LAK on r2SCAN geometries gives an In atom (neighbours O at 2.12, 2.13, 2.14, 2.17 and 2.20 Å; nearest metal In at 3.23 Å; 3.73 Å from the defect) at an O vacancy (charge +1; the missing O was bonded to 2 Ga and 1 Zn; nearest metals Ga at 1.8 Å, Zn at 2.1 Å, Ga at 2.5 Å, In at 3.4 Å and In at 3.7 Å) in amorphous InGaZnO4 of low density (5.24 g/cm³) (remark: not checked against measurements; a learned potential made the glass; the isotropic part lacks core polarization; this form is never the stable one in HSE06) a ¹¹⁵In Fermi contact hyperfine coupling of 32.1 MHz, a smallest-magnitude principal value of the ¹¹⁵In hyperfine tensor of 30.3 MHz, an intermediate-magnitude principal value of the ¹¹⁵In hyperfine tensor of 31.4 MHz and a principal hyperfine parameter Aii of ¹¹⁵In (largest in magnitude) of 34.5 MHz.